Simulation summary

When a niobium–oxygen defect pair (Nb(Hf)–O(i)) in monoclinic hafnium(IV) oxide (charge -2, spin 1/2, about C1 symmetry, nucleus: Nb with 8 O at 2.03 to 2.37 Å, part of the defect and with the most spin) is calculated with r2SCAN on HSE06 geometries (remark: transition-metal guests' couplings missed their lab check; much of the isotropic part may be the PAW potential's error; the PAW potential put a test molecule's isotropic part far off; the orbital term is left out, and may be large; in a test radical the isotropic part was over 25% off the all-electron value), the isotropic hyperfine parameter a(⁹³Nb) is -258 MHz.